Simulation summary

Formula  Symmetry  Method  Result
monoclinic C9H12N2O2S  P21  r²SCAN+rVV10  distance between the nearest hydrogen and nitrogen atoms 1.02 Å; distance between the nearest carbon and hydrogen atoms 1.08 Å; shortest C–C bond length 1.39 Å; distance between the nearest oxygen and sulfur atoms 1.44 Å; distance between the nearest carbon and nitrogen atoms 1.47 Å
tetragonal IrMn2Si  I-4m2  DFT (r2SCAN)  distance between the nearest manganese and iridium atoms 2.62 Å; shortest Mn–Mn bond length 2.62 Å; distance between the nearest manganese and silicon atoms 2.62 Å
Y10CoZn3  P63/mmc  DFT (r2SCAN)  distance between the nearest yttrium and cobalt atoms 2.69 Å; distance between the nearest yttrium and zinc atoms 3.03 Å
rhombohedral Au4Sr3  R-3  DFT (r2SCAN)  shortest Au–Au bond length 3.05 Å; distance between the nearest strontium and gold atoms 3.07 Å
monoclinic ordered Hf0.5Ti2.5N2  C2/m  DFT (r2SCAN)  distance between the nearest titanium and nitrogen atoms 2.05 Å; distance between the nearest hafnium and nitrogen atoms 2.16 Å
orthorhombic ZrURbTe5  Pmma  r²SCAN+rVV10  distance between the nearest zirconium and tellurium atoms 2.89 Å; distance between the nearest uranium and tellurium atoms 3.12 Å; shortest Te–Te bond length 3.14 Å; distance between the nearest rubidium and tellurium atoms 3.86 Å
half-Heusler PbAuDy  -  DFT (r2SCAN)  distance between the nearest gold and lead atoms 2.93 Å; distance between the nearest dysprosium and gold atoms 2.93 Å
cubic In3LiCl6  Fm-3m  r²SCAN+rVV10  distance between the nearest lithium and chlorine atoms 2.49 Å; distance between the nearest indium and chlorine atoms 2.50 Å
orthorhombic Fe3Mn5  Cmmm  DFT (r2SCAN)  shortest Fe–Fe bond length 2.48 Å; shortest Mn–Mn bond length 2.55 Å
tetragonal PtPd3Ca2Si4  P-4m2  DFT (r2SCAN)  distance between the nearest palladium and silicon atoms 2.44 Å; distance between the nearest platinum and silicon atoms 2.45 Å; distance between the nearest calcium and palladium atoms 3.17 Å
tetragonal Cu3RhTi8  P4/mmm  DFT (r2SCAN)  distance between the nearest titanium and rhodium atoms 2.66 Å; distance between the nearest titanium and copper atoms 2.68 Å
cubic GaRuNiTi  F-43m  DFT (r2SCAN)  distance between the nearest nickel and gallium atoms 2.58 Å; distance between the nearest titanium and nickel atoms 2.58 Å; distance between the nearest titanium and ruthenium atoms 2.58 Å